Simulation summary

Task: estimate the r²SCAN result for monoclinic Sr2Te3O8 (space group C2/c).
Answer: mean Bader charge (Sr) 1.67 e, mean Bader charge (Te) 2.31 e and mean Bader charge (O) -1.29 e

Task: estimate the r2SCAN+rVV10 result for tetragonal GaZnSb2 (space group I-42d).
Answer: mean Bader charge (Zn) 0.25 e, mean Bader charge (Ga) 0.31 e and mean Bader charge (Sb) -0.28 e

Task: estimate the r²SCAN result for orthorhombic ordered LaGe0.5Si1.5 (space group Fmmm).
Answer: mean Bader charge (La) 1.44 e, mean Bader charge (Ge) -0.87 e and mean Bader charge (Si) -0.67 e

Q: What does r2SCAN+U give for trigonal V2Sc4O9 (space group P-3c1)?
A: The mean Bader charge (Sc) is 2.09 e, the mean Bader charge (V) is 1.95 e and the mean Bader charge (O) is -1.36 e.

Task: estimate the r²SCAN result for BaNi2Si2 (space group P4/nmm).
Answer: mean Bader charge (Ba) 1.26 e, mean Bader charge (Ni) -0.74 e and mean Bader charge (Si) 0.11 e

Q: What does r²SCAN give for tetragonal AlZr5 (space group P4/mmm)?
A: The mean Bader charge (Zr) is 0.21 e and the mean Bader charge (Al) is -0.97 e.

Q: What does r²SCAN give for Ba2Pt5B4 (space group C2/m)?
A: The mean Bader charge (Ba) is 1.33 e, the mean Bader charge (Pt) is -0.51 e and the mean Bader charge (B) is -0.03 e.

Task: estimate the r²SCAN result for ZrCo2Al5 (space group I4/mmm).
Answer: mean Bader charge (Zr) 0.87 e, mean Bader charge (Co) -2.66 e and mean Bader charge (Al) 0.89 e

Q: What does r²SCAN give for Pd3Cu2Ga4 (space group C2/m)?
A: The mean Bader charge (Pd) is -0.59 e, the mean Bader charge (Cu) is 0.06 e and the mean Bader charge (Ga) is 0.41 e.

Q: What does r²SCAN give for orthorhombic Pu2US6 (space group Immm)?
A: The mean Bader charge (U) is 2.19 e, the mean Bader charge (Pu) is 1.97 e and the mean Bader charge (S) is -1.02 e.

Q: What does r²SCAN give for tetragonal Fe3Ti2Zr (space group P4/mmm)?
A: The mean Bader charge (Zr) is 1.19 e, the mean Bader charge (Ti) is 1.18 e and the mean Bader charge (Fe) is -1.18 e.

Q: What does r2SCAN+U give for monoclinic CuAg3F7 (space group Cc)?
A: The mean Bader charge (Ag) is 1.12 e, the mean Bader charge (Cu) is 1.43 e and the mean Bader charge (F) is -0.68 e.

Q: What does r²SCAN give for L21 InAg2Pr?
A: The mean Bader charge (Pr) is 1.46 e, the mean Bader charge (Ag) is -0.66 e and the mean Bader charge (In) is -0.14 e.

Task: estimate the r²SCAN result for monoclinic Rh2La2Sr (space group C2/m).
Answer: mean Bader charge (Sr) 1.17 e, mean Bader charge (La) 1.18 e and mean Bader charge (Rh) -1.76 e

Task: estimate the r²SCAN result for PrPd2As2 (space group I4/mmm).
Answer: mean Bader charge (Pr) 1.64 e, mean Bader charge (Pd) -0.35 e and mean Bader charge (As) -0.47 e

Task: estimate the r2SCAN+rVV10 result for orthorhombic AlScTe3 (space group Ama2).
Answer: mean Bader charge (Sc) 1.70 e, mean Bader charge (Al) 1.98 e and mean Bader charge (Te) -1.23 e

Q: What does r²SCAN give for monoclinic Pd6P (space group P2_1/c)?
A: The mean Bader charge (Pd) is -0.06 e and the mean Bader charge (P) is 0.35 e.

Q: What does r²SCAN give for hexagonal Ti6BP2 (space group P-62m)?
A: The mean Bader charge (Ti) is 1.06 e, the mean Bader charge (B) is -2.20 e and the mean Bader charge (P) is -2.07 e.

Q: What does r²SCAN give for orthorhombic PdLa3N (space group Pnma)?
A: The mean Bader charge (La) is 1.29 e, the mean Bader charge (Pd) is -2.04 e and the mean Bader charge (N) is -1.82 e.

Q: What does r²SCAN give for Y3Ag4SnS8 (space group R-3m)?
A: The mean Bader charge (Ag) is 0.50 e, the mean Bader charge (Y) is 2.03 e, the mean Bader charge (Sn) is 1.32 e and the mean Bader charge (S) is -1.17 e.

Q: What does r²SCAN give for Sc2PtCu2 (space group Immm)?
A: The mean Bader charge (Sc) is 1.61 e, the mean Bader charge (Pt) is -1.71 e and the mean Bader charge (Cu) is -0.76 e.

Task: estimate the r²SCAN result for cubic PtCa6O8 (space group Fm-3m).
Answer: mean Bader charge (Ca) 1.55 e, mean Bader charge (Pt) 1.41 e and mean Bader charge (O) -1.34 e

Task: estimate the r²SCAN result for orthorhombic TaSc3O7 (space group Cmcm).
Answer: mean Bader charge (Sc) 2.14 e, mean Bader charge (Ta) 3.04 e and mean Bader charge (O) -1.35 e

Q: What does r²SCAN give for rhombohedral ReCaLi3N3 (space group R-3)?
A: The mean Bader charge (Li) is 0.86 e, the mean Bader charge (Ca) is 1.48 e, the mean Bader charge (Re) is 1.24 e and the mean Bader charge (N) is -1.77 e.

Q: What does r2SCAN+rVV10 give for tetragonal Bi4Y5As (space group I4/mmm)?
A: The mean Bader charge (Y) is 1.73 e, the mean Bader charge (Bi) is -1.69 e and the mean Bader charge (As) is -1.89 e.

Q: What does r²SCAN give for tetragonal AgPt2Hf (space group I4/mmm)?
A: The mean Bader charge (Hf) is 1.93 e, the mean Bader charge (Pt) is -0.91 e and the mean Bader charge (Ag) is -0.11 e.

Task: estimate the r2SCAN+rVV10 result for tetragonal Ag2CaF12 (space group P-4m2).
Answer: mean Bader charge (Ag) 1.98 e, mean Bader charge (Ca) 1.74 e and mean Bader charge (F) -0.48 e

Q: What does r²SCAN give for Nb2SiC (space group P63/mmc)?
A: The mean Bader charge (Nb) is 1.35 e, the mean Bader charge (Si) is -0.89 e and the mean Bader charge (C) is -1.82 e.

Q: What does r²SCAN give for orthorhombic PdCa4Ge3 (space group Pmm2)?
A: The mean Bader charge (Ca) is 1.36 e, the mean Bader charge (Pd) is -1.51 e and the mean Bader charge (Ge) is -1.30 e.

Task: estimate the r2SCAN+rVV10 result for hexagonal Rb3OI (space group P6_3/mmc).
Answer: mean Bader charge (Rb) 0.77 e, mean Bader charge (O) -1.50 e and mean Bader charge (I) -0.82 e

Task: estimate the r²SCAN result for tetragonal U2CuLiO2Se2 (space group P-4m2).
Answer: mean Bader charge (Li) 0.87 e, mean Bader charge (Cu) 0.24 e, mean Bader charge (U) 2.06 e, mean Bader charge (O) -1.35 e and mean Bader charge (Se) -1.26 e

Q: What does r2SCAN+rVV10 give for orthorhombic ThAgCsS3 (space group Cmcm)?
A: The mean Bader charge (Cs) is 0.82 e, the mean Bader charge (Ag) is 0.26 e, the mean Bader charge (Th) is 2.34 e and the mean Bader charge (S) is -1.14 e.